Computed values

| Crystal | System | Functional | Remark | QCC C_Q for In-115 [MHz] |
|---|---|---|---|---|
| a-InGaZnO4 model prepared by cooling at 270 K/ps | In atom (bonded to 7 O; 3.67 Å from the defect) at an O vacancy holding one H (charge -1; as H on metal; the missing O was bonded to 1 In, 1 Ga and 1 Zn; nearest metals Zn at 1.6 Å, In at 2.0 Å, Ga at 2.5 Å, Zn at 3.1 Å and Zn at 3.5 Å) | HSE06 on r²SCAN geometries | such values missed their lab check, which had only other elements; a learned potential made the glass; it may ionize in a larger cell; metals trap two of the electrons, and in HSE06 such forms are almost never as stable as charge +1; includes a lasting rearrangement of the glass; the sign means little, as η is near 1 | 111 |